Calculated properties

compound & symmetry & system & functional & remark & result \\
\hline
alpha-gallium nitride & - & defect pair of a gallium vacancy and an oxygen atom occupying a nitrogen lattice site (VGa–ON), net spin moment: 2 μB for charge 0, 1 μB for charge -1 & HISS & the spin is unsure; this method missed its lab check & ε(-1/0) − E$_v$ 1.87 eV; E$_c$ − ε(-1/0) 2.18 eV \\
3R-MoS2 & R3m & interstitial As & G0W0 from r2SCAN + r2SCAN+rVV10 relaxation energies & a lower state may be missing; a charge may not be stable; an unsure finite-size correction; not converged with the cell's size; not checked against measurements & ε(+2/+3) − E$_v$ 0.05 eV \\
Aurivillius-phase SrBi2Ta2O9 & Cmc21 & Zn on Bi's site & HSE06 hybrid DFT & the host's gap is unsure; not checked against measurements & ε(-1/+2) − E$_v$ 1.11 eV; E$_c$ − ε(-1/+2) 2.65 eV \\
ordered Mg$_{0.5}$Zn$_{0.5}$O & #26 & nitrogen interstitial (N$_{i}$), alloy with ordered site occupancies & G0W0 from r2SCAN + r2SCAN relaxation energies & a lower state may be missing; the host's gap may be too narrow; not converged with the cell's size; not checked against measurements & ε(-1/0) − E$_v$ 3.91 eV \\